crystal; space group; system; functional; result
Ta2AlCo5; C222; uniaxial strain ε = +2.4% along [100]; r²SCAN; volume 13 Å³ per atom
ScAgCuGa; F-43m; -; HSE; theoretical band gap 0.0 eV
ZrVBr6; P-31m; at 1.5 GPa; r2SCAN+D3(BJ); "lattice constant a 6.400 Å; lattice constant c 6.260 Å; density 4.648 g/cm³; mean distance to the nearest neighbour 2.597 Å; shortest distance from Zr to its first shell of neighbours 2.626 Å; longest distance from Zr to its first shell of neighbours 2.626 Å"
LiCuC2; P4/mmm; -; rev-vdW-DF2; lowest optical phonon at the zone centre (negative if imaginary) 177.8 cm⁻¹